Simulation summary

Within harmonic transition-state theory on RPBE//rev-vdW-DF2, the reaction Ru(dmpd)2* → Ru(CH3C(CH)CHC(CH2)CH3)(dmpd)* + H* on Ru(0001) precovered with 3.8 NH per nm² (1.59 nm² cell, dmpd: 2,4-dimethylpentadienyl) (remark: the barrier may be too low, as DFT didn't follow the whole path; any barrier to entering the layer is left out; may be too fast, as any rise to the separated fragments isn't counted) is found to have a log10 γ (reaction probability per gas-phase collision with the surface, no blocking by the layer, 300 °C) of -26.7.
the reaction HCl* → Cl* + H* on Mo(110) precovered with 5.3 C per nm² (1.12 nm² cell) was studied in harmonic transition-state theory on rev-vdW-DF2 (remark: this method missed its lab check on clean surfaces' barriers; the layer has a lower arrangement that the search missed; any barrier to entering the layer is left out; the saddle is mainly another motion than the bond's breaking), where its log10 γ (reaction probability per gas-phase collision with the surface, no blocking by the layer, 300 °C) equals 0.0.